Simulation summary

## MnGaGe (space group P4/nmm)
DFT-PBE results
remark: doubtful
spin polarization near E_F: -26.41 %

## Al2Cu (space group C2/m), neutral Cu-on-Al antisite (next to 6 Al and 6 Cu), 36-atom cell, Al-rich
DFT (r2SCAN) results
remark: doubtful: it includes the strain energy of another functional's geometry
defect formation energy: 0.24 eV

## LiGaCl4 (space group C2/m), sheet, 1 layer
DFT (LDA) results
electron affinity χ: 4.86 eV

## Si3C2Ge (space group Pmm2, No. 25), In_Si defect (site 2 of 4), 1 in 12
AM05 results
N(E) within ~0.4 eV of E_F: 0.115 states/eV per atom

## Pt2S2SeTe (space group P3m1), P substituting for S (site 2 of 2), 1 in 8
PBE+D3(BJ) results
N(E) within ~0.4 eV of E_F: 0.260 states/eV per atom

## 1T-HfS2 (space group P-3m1), sheet, 2 layers
PET-OMAD-S+D3(BJ) (machine-learned potential) results
cleavage energy: 0.69 J/m²

## lithium metal (Li) (space group Im-3m, No. 229), Li_i× defect, 32-atom cell
DFT-PBE results
largest displacement magnitude among host-lattice atoms: 1.205 Å

## gallium(II) selenide (GaSe), Ga_Se× defect in a sheet, 36-atom cell, Se-rich
PET-OMat-S (machine-learned potential) results
defect formation energy: 4.05 eV

## ZrSnGeSiO8 (space group P-1, No. 2)
MACE-MPA-0 (machine-learned potential) results
bulk modulus K: 189 GPa

## PtCu5 (space group C2/m)
DFT (r2SCAN) results
E_form: -0.10 eV atom⁻¹

## RuCuAl (space group Fmmm), neutral Ru-on-Cu antisite, 24-atom cell
AM05 results
N(E) within ~0.4 eV of E_F: 0.614 states/eV per atom

## wurtzite AlAs (space group P63mc), neutral As vacancy, 36-atom cell, Al-rich
DFT-PBE results
remark: doubtful: it includes the strain energy of another functional's geometry
defect formation energy: 2.65 eV